Au$_\text{i}$ migration in HfO$_2$ (Pca2$_1$, #29) (polar orthorhombic, singly negative) was studied in HSE06 (remark: In r2SCAN a form with the displaced host atom further from the guest, or the host further rearranged, lies up to 0.1 eV below the lowest compact form), where its migration barrier (along [0 0 1]) equals 1.30 eV.